Calculations on CoAl (P213) with PET-OMAD-S (machine-learned potential) yield a wavenumber of the lowest-lying optical phonon at the Brillouin zone centre (negative if imaginary) of 129.0 cm-1. With DFT-PBEsol, we obtain for AlBiO3 (R-3c, No. 167) an atomic volume of 11 Å³/atom. With DFT-PBE, we obtain for NbTlGe2 (P63mc, No. 186) a ΔE_f of 0.3 eV atom⁻¹. With rVV10, we obtain for Al2NI (P-6m2, No. 187) a mean density of states in a window of roughly ±0.2 eV centred on E_F of 0.182 states/eV per atom. Calculations on La2Ni8AlGa (P-6m2) with MACE-MPA-0 (machine-learned potential) yield a ΔE_f of -0.4 eV atom⁻¹. With DFT-PBEsol, we obtain for MoWGeSi3 (Pm, No. 6) (+1% (001) biaxial strain) a computed band-gap energy of 0.0 eV. With DFT (LDA), we obtain for β-Pb3P2O8 (R-3m) (+2% biaxial strain in the (11-20) plane) a CBM effective mass of 0.52 m_0. Calculations on Sn3PbBa2O9 (P4/mmm, No. 123) (under 7.5 GPa pressure) with DFT-PBE (remark: doubtful) yield an orientationally averaged effective hole mass (harmonic average) of 1.452 m_0. Calculations on Al4Ga2PAs5 (P3m1, No. 156) (sheared by +1.2% between the [0001] and [1-100] axes) with PBEsol+D3(BJ) yield a computed band-gap energy of 1.1 eV. With rev-vdW-DF2, we obtain for an ultrathin sheet of GeBi2Te4 (remark: doubtful) a valence band maximum below the vacuum level of 4.8 eV. Calculations on L12 Pd3Fe (Pm-3m) (+1.2% biaxial strain in the (001) plane) with PET-OMat-S (machine-learned potential) yield an atomic volume of 15 Å³/atom. With PBE+D3, we obtain for w-InN (+1% (0001) biaxial strain) a wavenumber of the lowest-lying optical phonon at the Brillouin zone centre (negative if imaginary) of 83.77 cm-1. With BLYP, we obtain for AlScYN3 (Imm2, No. 44) (under 4 GPa pressure) an orientationally averaged effective hole mass (harmonic average) of 0.403 m_0. Calculations on Ti2ZrBa3O9 (P4mm, No. 99) (-1.2% (001) biaxial strain) with rigid-ion Morse (force field) (remark: doubtful) yield a strain energy per atom of 3.725 meV/atom and a direction-averaged in-plane stress σ_ip (positive for tension) of -3.783 GPa. Calculations on PbLi2Si (P63/mmc, No. 194) (same cell size and shape as Mg2PbSi) with revPBE (remark: doubtful) yield a mean density of states in a window of roughly ±0.2 eV centred on E_F of 0.380 states/eV per atom. With EAM (force field), we obtain for Al5Cu4Ag3 (Cmm2, No. 35) (under 10 GPa pressure) an atomic volume of 15 Å³/atom.